Simulation summary

Ho7 I12 Pt1 (space group #148) was studied in r2SCAN+rVV10, where its bulk modulus B equals 25 GPa.
Within r²SCAN, Ca1 Ga1 Mg6 (space group #38) is found to have an imaginary part of the dielectric constant due to interband transitions at 0.5 eV of 168, an imaginary part of the dielectric constant due to interband transitions at 0.75 eV of 99, an imaginary part of the dielectric constant due to interband transitions at 1 eV of 69, an imaginary part of the dielectric constant due to interband transitions at 1.25 eV of 48, an imaginary part of the dielectric constant due to interband transitions at 1.5 eV of 29 and an imaginary part of the dielectric constant due to interband transitions at 2 eV of 13.